Computed values

Compound, Symmetry, Case, Method, Result
orthorhombic Ca3Rh2Sn7, Cmmm, -, r2SCAN, average Bader charge of Ca 1.40 e; average Bader charge of Rh -1.13 e; average Bader charge of Sn -0.28 e
tetragonal ZrTl, P4/mmm, -, r2SCAN, "ε″ (interband, 3 eV) 17; ε″ (interband, 5 eV) 13"
orthorhombic Sr2Mg5Au3, Cmc21, -, r2SCAN, theoretical Eg 0.00 eV
tetragonal HgCdTe2, I-42d, -, GW (G₀W₀@r2SCAN), theoretical Eg 0.73 eV
orthorhombic Sc4RhPd2, Cmmm, -, r2SCAN, wavelength of the dip in reflectivity 430 nm; reflectance R(λ_dip) 32 %
triclinic C10H16O5, P-1, -, r2SCAN+rVV10, conduction-band effective mass 5.50 mₑ
melilite-type Eu2P3N7, -, -, r2SCAN, ΔHf -1.03 eV atom⁻¹
Ba2GaSnN, P21/m, 119Sn Mössbauer spectrum, r2SCAN+rVV10, Sn Mössbauer isomer shift with respect to CaSnO3 or SnO2 1.94 mm/s; QS(Sn) -0.79 mm/s; main component Vzz of the EFG tensor at Sn 9.48 ×10²¹ V/m²; Sn-site field-gradient asymmetry parameter 0.09
tetragonal NaBiF4, P4/mmm, -, HSE06, theoretical minimum vertical gap between the valence and conduction bands 6.48 eV; theoretical SOC-corrected band gap 4.50 eV; theoretical smallest direct gap including spin–orbit coupling (SOC) 5.91 eV
Rh3Cu, C2/m, -, r2SCAN, average Bader volume of Rh 14.2 Å³; average Bader volume of Cu 10.6 Å³
tetragonal LaCu8Al4, I4/mmm, -, r2SCAN, "ε″ (interband, 3 eV) 12; ε″ (interband, 5 eV) 7.5"
rhombohedral BaCa2Ag2Sn2, R-3m, -, HSE06, theoretical Eg 0.00 eV